DFT results

At the HSE level, the (001) facet of As1 Mg1 Pd2 (Pnma, #62) (5.6 Å film) (remark: doubtful: it includes the strain energy of another functional's geometry) shows a surface energy of 1.05 J/m2. At the r²SCAN level, the (010) surface of K2AgAuS2 (C2/m) (9.5 Å film) shows a surface energy of 0.22 J/m2. According to HSE, the (110) facet of Ga2 Ta3 Zr1 (Fmm2, #42) (8.9 Å film) (remark: doubtful: it includes the strain energy of another functional's geometry) has a surface energy of 2.40 J/m2. At the PET-OMat-S (machine-learned potential) level, the (11-20) facet of Co1 Cu1 Pt2 (R-3m, #166) (13.4 Å film) shows a surface energy of 1.99 J/m2. According to r²SCAN, the (110) surface of MnPd4Al5 (P4/mmm) (6.4 Å film) has a surface energy of 1.39 J/m2. According to HSEsol, the (001) facet of Mo2 Ru1 Te4 (P-1, #2) (14.1 Å film) (remark: doubtful: it includes the strain energy of another functional's geometry) has a surface energy of 0.31 J/m2. According to r²SCAN, the (110) surface of ZrGeO4 (I41/amd) (11.9 Å film) has a surface energy of 1.28 J/m2. According to r²SCAN, the (110) facet of Fe3 Mn1 Ni2 (P4mm, #99) (8.0 Å film) (remark: doubtful: this method may have relaxed the cell to another structure than the given one) has a surface energy of 2.07 J/m2.